{"compound": "cobalt monosilicide (CoSi)", "space_group": "P213, no. 198", "system": "free-standing [111] nanowire (d = 0.75 nm), 32 atoms per repeat, as Co16Si16", "method": "PBEsol on rescaled r2SCAN geometries", "remark": "this method missed its lab check on elements' work functions; partly reconstructed from the ideal cut", "work function [eV]": 4.63}
{"compound": "tantalum phosphide (TaP)", "space_group": "I41md, no. 109", "system": "free-standing [100] nanowire (d = 0.78 nm), 10 atoms per repeat, as Ta5P5", "method": "RPBE on rescaled r2SCAN geometries", "remark": "this method missed its lab check on elements' work functions", "work function [eV]": 4.10}
{"compound": "CH3* on Ir(111)", "system": "1.03 nm² cell", "method": "rev-vdW-DF2", "work function (10.7 per nm²) [eV]": 4.63, "mean Bader charge per adsorbate (10.7 per nm²) [e]": -0.15}
{"compound": "initially bare Cu(110), after adsorbing 8.4 S per nm²", "system": "0.72 nm² cell", "method": "rev-vdW-DF2//r2SCAN+rVV10", "remark": "a rebuilt layer, which a real surface needn't reach; r2SCAN+rVV10 missed its lab check on level shifts", "work function [eV]": 5.37, "change in work function from the unmodified surface [eV]": 0.64}